Calculated properties

[DFT-r2SCAN] Ti4Nb2Zn3C3 [C2/c]: electrons per atom (filled shells, C 2p) = 3.3, band centre from the Fermi level (filled shells, C 2p) = -3.88 eV
[DFT-r2SCAN] triclinic LiLaAmSbO₆ [P1̄, no. 2]: electrons per atom (filled shells, La 5d) = 1.1, band centre from the valence band top (filled shells, La 5d) = -3.99 eV, electrons per atom (filled shells, La 4f) = 0.2, band centre from the valence band top (filled shells, La 4f) = -3.11 eV, electrons per atom (filled shells, Am 6d) = 1.1, band centre from the valence band top (filled shells, Am 6d) = -4.09 eV